With r²SCAN, we obtain for KAsO₃ (potassium metaarsenate) (No. 19) an electronic part of the relative permittivity at the r²SCAN level of 2.44.